| Formula | Case | Method | Remark | Thermochemical onset at 0 K [eV] |
|---|---|---|---|---|
| ion-pair production in the gas phase (e + CF3O → CF3⁺ + O⁻ + e) | parent molecule: trifluoromethoxy radical | CCSD(T)//ωB97X-D3(BJ) | not checked against measurements | 11.79 |
| dissociative electron ionisation of an isolated GaFBr2 molecule giving neutral GaFBr, Br⁺ and 2 outgoing electrons | - | B2GP-PLYP-D3(BJ)//ωB97X-D3(BJ) | not checked against measurements | 15.19 |
| electron-attachment-induced NH2 loss from gas-phase Ta(NH2)2 giving Ta(NH2)⁻ | - | CCSD(T)//ωB97X-D3(BJ) | not checked against measurements | 4.07 |
| gas-phase dissociative ionization e⁻ + Cu(acac)(OH2) → Cu(acac)⁺ + H2O + 2 e⁻ | acac: acetylacetonato | ωB97M-V//ωB97X-D3(BJ) | not checked against measurements; the double hybrid and the other functionals disagree | 8.41 |